compound & space group & system & theory & distance between Ru and its nearest neighbor As in the +1 charge state [Å] & ruthenium displacement from the lattice site in the +1 charge state [Å] & distance between Ru and its nearest neighbor As in the 0 charge state [Å] & ruthenium displacement from the lattice site in the 0 charge state [Å] & distance between Ru and its nearest neighbor As in the -1 charge state [Å] & ruthenium displacement from the lattice site in the -1 charge state [Å] \\
\hline
Al2SbAs & P-4m2 & Ru on Al's site, an ordered alloy & DD-RSH-CAM & 2.39 & 0.09 & 2.42 & 0.20 & 2.49 & 0.08 \\